Simulation summary

diamond cubic silicon in Fd-3m, #227, Ti_Si, charge -1, spin 1/2, about D2d symmetry, nucleus: Si with 4 Si at 2.35 to 2.36 Å, 5.95 Å from the atom with the most spin, mean of 4 alike by HSE06 (remark: sensitive to the k-mesh; the isotropic part lacks core polarization) → weakest principal silicon-29 hyperfine coupling 1.54 MHz, middle principal silicon-29 HFC value by magnitude 1.60 MHz, largest-magnitude principal component of A(²⁹Si) 2.06 MHz
4H-silicon carbide in P63mc, #186, Ta_i, 4H polytype, charge 0, spin 1/2, about C3v symmetry, nucleus: Si with 4 C at 1.87 to 1.89 Å, 3.68 Å from the atom with the most spin, mean of 3 alike by HSE06 (remark: the isotropic part lacks core polarization) → weakest principal silicon-29 hyperfine coupling -7.77 MHz, middle principal silicon-29 HFC value by magnitude -8.04 MHz, largest-magnitude principal component of A(²⁹Si) -10.6 MHz
sinoite (disilicon dinitride oxide), Vac_O, charge +1, spin 1/2, about Cs symmetry, nucleus: Si with 3 N at 1.69 to 1.70 Å, with the most spin, mean of 2 alike by HSE06 (remark: this charge is never the stable one; the isotropic part lacks core polarization) → weakest principal silicon-29 hyperfine coupling -145 MHz, middle principal silicon-29 HFC value by magnitude -146 MHz, largest-magnitude principal component of A(²⁹Si) -211 MHz
alpha-quartz SiO2 in P3221, Zr on Si's site next to a vacancy of O, charge -1, spin 1/2, about C1 symmetry, nucleus: Si with 3 O at 1.68 Å, 2.66 Å from the atom with the most spin by HSE06 (remark: the isotropic part lacks core polarization) → weakest principal silicon-29 hyperfine coupling 66.1 MHz, middle principal silicon-29 HFC value by magnitude 81.2 MHz, largest-magnitude principal component of A(²⁹Si) 89.7 MHz
β-silicon nitride, As_Si, charge 0, spin 1/2, about Cs symmetry, nucleus: Si with 4 N at 1.68 to 1.73 Å, 3.02 Å from the atom with the most spin, mean of 2 alike by HSE06 (remark: this charge is never the stable one; the isotropic part lacks core polarization) → weakest principal silicon-29 hyperfine coupling -15.5 MHz, middle principal silicon-29 HFC value by magnitude -15.5 MHz, largest-magnitude principal component of A(²⁹Si) -25.5 MHz